First-principles data

We ran r2SCAN on a neutral Ba monovacancy in Ba2Pd6AlB in C2/m (30-atom cell, μi = μi(pure element)) and found that its defect formation energy is 3.23 eV. We ran PBEsol on a neutral Sn monovacancy (site 1 of 3) in SnGeTe2 in C2 (36-atom cell, μi = μi(pure element)) (remark: doubtful) and found that its defect formation energy is 0.54 eV. We ran LDA on a neutral Sn monovacancy (next to 12 Ag) in Ag11CuSn3Sb in Pmm2 (32-atom cell, μi = μi(pure element)) (remark: doubtful: it includes the strain energy of another functional's geometry) and found that its defect formation energy is 1.73 eV. When a neutral Zn-on-Ge antisite in Zn2SiGeP4 in I-4 (40-atom cell, from the pure elements) is calculated with SevenNet-l3i5 (machine-learned potential), the defect formation energy is -0.13 eV. When neutral As on the In site (site 2 of 4) in In4Al3P3As4 in P1 (42-atom cell, μi = μi(pure element)) is calculated with LDA (remark: doubtful: it includes the strain energy of another functional's geometry), the defect formation energy is 1.56 eV. When neutral Cu on the Sc site in CaSc2Cu9 in C2/m (36-atom cell, μi = μi(pure element)) is calculated with r2SCAN, the defect formation energy is 0.78 eV. We ran MACE-MPA-0 (machine-learned potential) on a neutral Cs monovacancy (site 2 of 2) in Cs3Li2Br5 in Imm2 (30-atom cell, μi = μi(pure element)) and found that its defect formation energy is 3.12 eV. When a neutral Co-on-Nb antisite in Nb2Co3Cu in R-3m (24-atom cell, from the pure elements) is calculated with r2SCAN+rVV10 (remark: doubtful: it includes the strain energy of another functional's geometry), the defect formation energy is -1.63 eV. When a neutral Sn vacancy in PtSnTe in Pca21 (24-atom cell, from the pure elements) is calculated with HSE06 (remark: doubtful: it includes the strain energy of another functional's geometry), the defect formation energy is 3.43 eV. We ran HSE06 on a neutral Sn monovacancy (4-fold site) in La2Ir4Sn3Ge in P-4m2 (30-atom cell, μi = μi(pure element)) (remark: doubtful: it includes the strain energy of another functional's geometry) and found that its defect formation energy is 1.06 eV. We ran HSE06 on a neutral Ba monovacancy in BaSn2O3 in Pnna (24-atom cell, μi = μi(pure element)) (remark: doubtful: it includes the strain energy of another functional's geometry) and found that its defect formation energy is 6.86 eV. When neutral Ga on the Hf site (next to 10 Cu, 2 Ga and 2 Hf) in Hf2Cu3Ga in Fmmm (36-atom cell, μi = μi(pure element)) is calculated with BEEF-vdW (remark: doubtful: it includes the strain energy of another functional's geometry), the defect formation energy is 0.67 eV. When a neutral O interstitial in SrMg4La in F-43m (24-atom cell, μi = μi(pure element)) is calculated with WC (remark: doubtful: it includes the strain energy of another functional's geometry), the defect formation energy is -4.77 eV. We ran PBEsol on a neutral Cs-on-Rb antisite (next to 4 As, 2 Cs, 4 Cu and 4 Rb) in CsRb3Cu2As2 in Pm (32-atom cell, from the pure elements) and found that its defect formation energy is -0.08 eV. We ran MACE-MPA-0 (machine-learned potential) on a neutral Ag monovacancy (8-fold site) in Mg5Ag4Cu in P4/mmm (40-atom cell, μi = μi(pure element)) and found that its defect formation energy is 0.82 eV. When a neutral Ca monovacancy in Ca2Pt4CuGe3 in P-4m2 (30-atom cell, μi = μi(pure element)) is calculated with r2SCAN, the defect formation energy is 3.56 eV.